crystal, space group, case, method, result
IrPt, "P-6m2, #187", -, BLYP, resistivity–mean free path product in the basal plane 5.116 10⁻¹⁶ Ω m²; ρλ along the c-axis 3.796 10⁻¹⁶ Ω m²
epsilon-titanium hydride, -, at 7.5 GPa, DFT-PBE, resistivity–mean free path product in the basal plane 16.01 10⁻¹⁶ Ω m²; ρλ along the c-axis 14.03 10⁻¹⁶ Ω m²
tetragonal diplatinum silicide, -, at 8 GPa, DFT-PBE, resistivity–mean free path product in the basal plane 17.23 10⁻¹⁶ Ω m²; ρλ along the c-axis 6.198 10⁻¹⁶ Ω m²
CoRuAl2, P4/mmm, 1 + 1 superlattice, DFT-PBE, resistivity–mean free path product in the basal plane 9.671 10⁻¹⁶ Ω m²; ρλ along the c-axis 10.87 10⁻¹⁶ Ω m²; Poisson's ratio (Hill) 0.258; longitudinal wave velocity of the polycrystalline aggregate 6.910 km s⁻¹; shear sound speed (polycrystalline) 3.948 km s⁻¹; elastic Debye temperature θ_D 560.4 K
3R-CaSi2, R-3m, -, DFT-r2SCAN, resistivity–mean free path product in the basal plane 49.78 10⁻¹⁶ Ω m²; ρλ along the c-axis 48.47 10⁻¹⁶ Ω m²
hcp titanium, -, +3% biaxial strain in the (0001) plane, DFT-PBEsol, resistivity–mean free path product in the basal plane 11.73 10⁻¹⁶ Ω m²; ρλ along the c-axis 11.40 10⁻¹⁶ Ω m²; energy difference ΔE with respect to the unstrained lattice 18.17 meV atom⁻¹; average of the two in-plane principal stresses (tension taken as positive) 5.627 GPa
Zr₂Ag, "I4/mmm, #139", +1.5% biaxial strain in the (001) plane, DFT-r2SCAN, resistivity–mean free path product in the basal plane 19.69 10⁻¹⁶ Ω m²; ρλ along the c-axis 19.98 10⁻¹⁶ Ω m²; energy difference ΔE with respect to the unstrained lattice 2.778 meV atom⁻¹; average of the two in-plane principal stresses (tension taken as positive) 1.421 GPa
α-scandium, -, at 3 GPa, DFT-PBE, resistivity–mean free path product in the basal plane 13.47 10⁻¹⁶ Ω m²; ρλ along the c-axis 5.026 10⁻¹⁶ Ω m²
γ-titanium aluminide, -, "+3% biaxial strain in the (001) plane, other dimensions held", DFT-PBEsol, resistivity–mean free path product in the basal plane 8.470 10⁻¹⁶ Ω m²; ρλ along the c-axis 10.61 10⁻¹⁶ Ω m²; average of the two in-plane principal stresses (tension taken as positive) 7.112 GPa
rock salt zirconium carbide, -, +3% biaxial strain in the (001) plane, DFT-PBEsol, resistivity–mean free path product in the basal plane 28.38 10⁻¹⁶ Ω m²; ρλ along the c-axis 32.36 10⁻¹⁶ Ω m²; energy difference ΔE with respect to the unstrained lattice 35.87 meV atom⁻¹; average of the two in-plane principal stresses (tension taken as positive) 14.08 GPa
bcc tantalum, -, -1% biaxial strain in the (001) plane, DFT-r2SCAN, resistivity–mean free path product in the basal plane 4.246 10⁻¹⁶ Ω m²; ρλ along the c-axis 4.453 10⁻¹⁶ Ω m²; energy difference ΔE with respect to the unstrained lattice 2.191 meV atom⁻¹; average of the two in-plane principal stresses (tension taken as positive) -2.106 GPa
hcp silver, "P6₃/mmc, #194", -, PBE+D3, resistivity–mean free path product in the basal plane 8.081 10⁻¹⁶ Ω m²; ρλ along the c-axis 8.807 10⁻¹⁶ Ω m²
tetragonal cesium superoxide, -, -, DFT-r2SCAN, resistivity–mean free path product in the basal plane 23.94 10⁻¹⁶ Ω m²; ρλ along the c-axis 8.230 10⁻¹⁶ Ω m²
fcc Ca, Fm-3m, -4.5% biaxial strain in the (001) plane, DFT-PBEsol, resistivity–mean free path product in the basal plane 13.17 10⁻¹⁶ Ω m²; ρλ along the c-axis 13.75 10⁻¹⁶ Ω m²; energy difference ΔE with respect to the unstrained lattice 12.09 meV atom⁻¹; average of the two in-plane principal stresses (tension taken as positive) -1.181 GPa
tetragonal zirconium dihydride, -, at 16 GPa, DFT (LDA), resistivity–mean free path product in the basal plane 19.23 10⁻¹⁶ Ω m²; ρλ along the c-axis 17.15 10⁻¹⁶ Ω m²
TaW, "P4/nmm, #129", -, DFT-PBEsol, resistivity–mean free path product in the basal plane 6.863 10⁻¹⁶ Ω m²; ρλ along the c-axis 7.691 10⁻¹⁶ Ω m²